First-principles data

Q: What does HSE give for rhombohedral La<sub>2</sub>CoSn intermetallic (R3m, rhombohedral)?
A: The lowest zone-centre optic mode frequency (negative when imaginary) is 100.9 cm^-1.

Q: What does rVV10 give for rhombohedral ordered In<sub>0.75</sub>Ga<sub>0.25</sub>Se (R3m, rhombohedral) (uniaxial strain ∥ [11-20]: -1.6%)?
A: The lowest zone-centre optic mode frequency (negative when imaginary) is 17.45 cm^-1.

Task: estimate the SevenNet-0 (machine-learned potential) result for cubic barium iridium nickel oxide (Ba<sub>2</sub>IrNiO<sub>6</sub>) (Fm-3m, cubic).
Answer: lowest zone-centre optic mode frequency (negative when imaginary) 87.27 cm^-1

Task: estimate the PET-MAD-S 1.6+D3(BJ) (machine-learned potential) result for rhombohedral SbInF<sub>6</sub> (R-3, rhombohedral).
Answer: lowest zone-centre optic mode frequency (negative when imaginary) 80.66 cm^-1

Task: estimate the HSEsol result for HfPt2Ga (P63/mmc).
Answer: lowest zone-centre optic mode frequency (negative when imaginary) 65.43 cm^-1

Task: estimate the SevenNet-0 (machine-learned potential) result for monoclinic tantalum oxide (Ta<sub>6</sub>O) (C2/m, monoclinic) (+2.4% biaxial strain parallel to (001)).
Answer: lowest zone-centre optic mode frequency (negative when imaginary) 35.86 cm^-1

Task: estimate the r²SCAN result for rhombohedral cadmium sulfide (R3m, rhombohedral).
Answer: lowest zone-centre optic mode frequency (negative when imaginary) 29.56 cm^-1

Task: estimate the PET-OMat-S (machine-learned potential) result for D022 niobium trialuminide (uniaxial strain ∥ [100]: -1.5%).
Answer: lowest zone-centre optic mode frequency (negative when imaginary) 173.6 cm^-1

Q: What does rVV10 give for orthorhombic SnGeSeTe (Pmc2<sub>1</sub>, orthorhombic)?
A: The lowest zone-centre optic mode frequency (negative when imaginary) is 24.08 cm^-1.

Task: estimate the GAM result for rhombohedral H<sub>4</sub>SnNBr<sub>3</sub> (R3, rhombohedral).
Answer: lowest zone-centre optic mode frequency (negative when imaginary) 38.14 cm^-1

Q: What does BLYP give for LaPbSbO6 (P312) (at 20 GPa)?
A: The lowest zone-centre optic mode frequency (negative when imaginary) is -50.17 cm^-1, the direction-averaged optical dielectric constant is 4.482, the static refractive index n(0) averaged over directions is 2.117 and the Δn (n<sub>e</sub> − n<sub>o</sub>) is -0.176.

Task: estimate the HSE result for CuAu2Zn (P4/mmm).
Answer: lowest zone-centre optic mode frequency (negative when imaginary) 61.90 cm^-1

Q: What does GGA-PBEsol give for tetragonal PtAl<sub>4</sub>Ga intermetallic (P4/mmm, tetragonal)?
A: The lowest zone-centre optic mode frequency (negative when imaginary) is 110.6 cm^-1.

Q: What does GGA-PBEsol give for rhombohedral cadmium tin selenide (Cd<sub>5</sub>Sn<sub>3</sub>Se<sub>8</sub>) (R-3m, rhombohedral) (+1.5% biaxial strain parallel to (0001))?
A: The lowest zone-centre optic mode frequency (negative when imaginary) is 39.52 cm^-1.

Task: estimate the GGA-PBEsol result for Cd2SnSiP4 (I-4) (+2.4% biaxial strain in the (110) plane, other dimensions held).
Answer: lowest zone-centre optic mode frequency (negative when imaginary) 62.65 cm^-1

Q: What does DFT-LDA give for hexagonal phosphorus trichloride (P6<sub>3</sub>, hexagonal)?
A: The lowest zone-centre optic mode frequency (negative when imaginary) is 59.59 cm^-1.